Computed values

Compound, Symmetry, Method, Modulus of rigidity (Hill average) [GPa], Hill Young's modulus EH [GPa], Poisson's ratio (Voigt–Reuss–Hill average), Aggregate compressional wave velocity VP [km/s], Transverse acoustic velocity vT in polycrystalline form [km/s], ΘD (elastic) [K]
orthorhombic As1 S1 Zn1, Pnma, PET-OMat-S (machine-learned potential), 19.26, 50.04, 0.299, 3.999, 2.141, 251.4